DFT results

Crystal, Symmetry, System, Theory, Remark, Result
magnesium silver lead selenide (MgAg2PbSe4), I-42m, -, MACE-MPA-0 (machine-learned potential), -, lowest zone-center optical phonon frequency (negative if imaginary) 32.56 cm⁻¹
1T-PdSe2, P-3m1, shear strain of +0.75% between the [0001] and [1-100] directions, revTPSS, -, electronic density of states near the Fermi level (within about 0.2 eV) 0.398 states/eV per atom; mean magnitude of the group velocity on the Fermi surface 5.463 10⁵ m/s; strain-induced change in total energy 0.084 meV per atom; shear stress 0.148 GPa
NiCuSn4, P4/mmm, +1.2% shear strain between [110] and [001], GGA-PBEsol, without LO-TO splitting, maximum zone-center phonon frequency (no LO-TO splitting) 174 cm⁻¹
lithium oxide (Li2O), P4_2/mnm, -, HSE, -, theoretical direct band gap 5.123 eV